Calculated properties

LiInS2 (Pna21); derived from AMSET without the carriers' screening of phonons (r²SCAN's bands fitted to HSE06's, with spin-orbit coupling), and from the phonons' Boltzmann equation (r²SCAN); p-type zT_max at 600 K with κ<sub>lat</sub> extrapolated from 300 K 0.108
rhombohedral ZnGaAsS (R3m, No. 160); derived from AMSET without the carriers' screening of phonons (r²SCAN's bands fitted to HSE06's, with spin-orbit coupling), and from the phonons' Boltzmann equation (r²SCAN+rVV10); p-type zT_max at 600 K with κ<sub>lat</sub> extrapolated from 300 K 0.069
orthorhombic Hf<sub>2</sub>N<sub>2</sub>S (Immm, No. 71); derived from AMSET without the carriers' screening of phonons (r²SCAN's bands fitted to HSE06's, with spin-orbit coupling), and from the phonons' Boltzmann equation (r²SCAN); p-type zT_max at 600 K with κ<sub>lat</sub> extrapolated from 300 K 0.0449
tetragonal CdBeTe<sub>2</sub> (I-42d, No. 122); derived from AMSET without the carriers' screening of phonons (r²SCAN's bands fitted to HSE06's, with spin-orbit coupling), and from the phonons' Boltzmann equation (r²SCAN); p-type zT_max at 600 K with κ<sub>lat</sub> extrapolated from 300 K 0.215
monoclinic Ag<sub>2</sub>ZnSiS<sub>4</sub> (Pc, No. 7); derived from AMSET without the carriers' screening of phonons (r²SCAN's bands fitted to HSE06's, with spin-orbit coupling), and from the phonons' Boltzmann equation (r²SCAN); p-type zT_max at 600 K with κ<sub>lat</sub> extrapolated from 300 K 0.477
corundum-type indium(III) oxide (R-3c, No. 167); derived from AMSET without the carriers' screening of phonons (r²SCAN's bands fitted to HSE06's, with spin-orbit coupling), and from the phonons' Boltzmann equation (r²SCAN); p-type zT_max at 600 K with κ<sub>lat</sub> extrapolated from 300 K 0.061
orthorhombic HgCdS<sub>2</sub> (Pna2<sub>1</sub>, No. 33); derived from AMSET without the carriers' screening of phonons (r²SCAN's bands fitted to HSE06's, with spin-orbit coupling), and from the phonons' Boltzmann equation (r²SCAN); p-type zT_max at 600 K with κ<sub>lat</sub> extrapolated from 300 K 0.827
orthorhombic Cd<sub>4</sub>Te<sub>3</sub>Se (Pmm2, No. 25); derived from AMSET without the carriers' screening of phonons (r²SCAN's bands fitted to HSE06's, with spin-orbit coupling), and from the phonons' Boltzmann equation (r²SCAN+rVV10); p-type zT_max at 600 K with κ<sub>lat</sub> extrapolated from 300 K 0.27
wurtzite CdS (P63mc); derived from AMSET without the carriers' screening of phonons (r²SCAN's bands fitted to HSE06's, with spin-orbit coupling), and from the phonons' Boltzmann equation (r²SCAN+rVV10); p-type zT_max at 600 K with κ<sub>lat</sub> extrapolated from 300 K 0.16
tetragonal In<sub>2</sub>SbP (I-42d, No. 122); derived from AMSET without the carriers' screening of phonons (r²SCAN's bands fitted to HSE06's, with spin-orbit coupling), and from the phonons' Boltzmann equation (r²SCAN+rVV10); p-type zT_max at 600 K with κ<sub>lat</sub> extrapolated from 300 K 0.235
trigonal barium zincate (BaZnO<sub>2</sub>) (P3<sub>1</sub>21, No. 152); derived from AMSET without the carriers' screening of phonons (r²SCAN's bands fitted to HSE06's, with spin-orbit coupling), and from the phonons' Boltzmann equation (r²SCAN); p-type zT_max at 600 K with κ<sub>lat</sub> extrapolated from 300 K 0.092
orthorhombic ScInS<sub>3</sub> (Cmc2<sub>1</sub>, No. 36); derived from AMSET without the carriers' screening of phonons (r²SCAN's bands fitted to HSE06's, with spin-orbit coupling), and from the phonons' Boltzmann equation (r²SCAN+rVV10); p-type zT_max at 600 K with κ<sub>lat</sub> extrapolated from 300 K 0.082
Ag2InAlO4 (P-3m1); derived from AMSET without the carriers' screening of phonons (r²SCAN's bands fitted to HSE06's, with spin-orbit coupling), and from the phonons' Boltzmann equation (r²SCAN); p-type zT_max at 600 K with κ<sub>lat</sub> extrapolated from 300 K 0.137
ThNiSn (F-43m); derived from AMSET without the carriers' screening of phonons (r²SCAN's bands fitted to HSE06's, with spin-orbit coupling), and from the phonons' Boltzmann equation (r²SCAN); p-type zT_max at 600 K with κ<sub>lat</sub> extrapolated from 300 K 0.703
orthorhombic ZrSnTe<sub>4</sub> (Cmc2<sub>1</sub>, No. 36); derived from AMSET without the carriers' screening of phonons (r²SCAN's bands fitted to HSE06's, with spin-orbit coupling), and from the phonons' Boltzmann equation (r²SCAN+rVV10); p-type zT_max at 600 K with κ<sub>lat</sub> extrapolated from 300 K 0.334
antiperovskite Ca3BiN (Pm-3m); derived from AMSET without the carriers' screening of phonons (r²SCAN's bands fitted to HSE06's, with spin-orbit coupling), and from the phonons' Boltzmann equation (r²SCAN); p-type zT_max at 600 K with κ<sub>lat</sub> extrapolated from 300 K 0.141
orthorhombic Cu<sub>2</sub>MgSiSe<sub>4</sub> (Pmn2<sub>1</sub>, No. 31); derived from AMSET without the carriers' screening of phonons (r²SCAN's bands fitted to HSE06's, with spin-orbit coupling), and from the phonons' Boltzmann equation (r²SCAN); p-type zT_max at 600 K with κ<sub>lat</sub> extrapolated from 300 K 0.229
tetragonal BeCdSi<sub>2</sub>As<sub>4</sub> (I-4, No. 82); derived from AMSET without the carriers' screening of phonons (r²SCAN's bands fitted to HSE06's, with spin-orbit coupling), and from the phonons' Boltzmann equation (r²SCAN); p-type zT_max at 600 K with κ<sub>lat</sub> extrapolated from 300 K 0.218
tetragonal CuCd<sub>2</sub>GaTe<sub>4</sub> (I-42m, No. 121); derived from AMSET without the carriers' screening of phonons (r²SCAN's bands fitted to HSE06's, with spin-orbit coupling), and from the phonons' Boltzmann equation (r²SCAN); p-type zT_max at 600 K with κ<sub>lat</sub> extrapolated from 300 K 0.394
monoclinic SrCa(O<sub>2</sub>)<sub>2</sub> (C2, No. 5); derived from AMSET without the carriers' screening of phonons (r²SCAN's bands fitted to HSE06's, with spin-orbit coupling), and from the phonons' Boltzmann equation (r²SCAN+rVV10); p-type zT_max at 600 K with κ<sub>lat</sub> extrapolated from 300 K 0.031
tetragonal Au<sub>4</sub>SiO<sub>4</sub> (P4<sub>2</sub>/n, No. 86); derived from AMSET without the carriers' screening of phonons (r²SCAN's bands fitted to HSE06's, with spin-orbit coupling), and from the phonons' Boltzmann equation (r²SCAN); p-type zT_max at 600 K with κ<sub>lat</sub> extrapolated from 300 K 0.36
triclinic Cu<sub>2</sub>InGaSeS<sub>3</sub> (P1, No. 1); derived from AMSET without the carriers' screening of phonons (r²SCAN's bands fitted to HSE06's, with spin-orbit coupling), and from the phonons' Boltzmann equation (r²SCAN); p-type zT_max at 600 K with κ<sub>lat</sub> extrapolated from 300 K 0.422
orthorhombic calcium bismuth tantalate; derived from AMSET without the carriers' screening of phonons (r²SCAN's bands fitted to HSE06's, with spin-orbit coupling), and from the phonons' Boltzmann equation (r²SCAN); p-type zT_max at 600 K with κ<sub>lat</sub> extrapolated from 300 K 0.121
tetragonal NaZn<sub>2</sub>InTe<sub>4</sub> (I-42m, No. 121); derived from AMSET without the carriers' screening of phonons (r²SCAN's bands fitted to HSE06's, with spin-orbit coupling), and from the phonons' Boltzmann equation (r²SCAN); p-type zT_max at 600 K with κ<sub>lat</sub> extrapolated from 300 K 0.463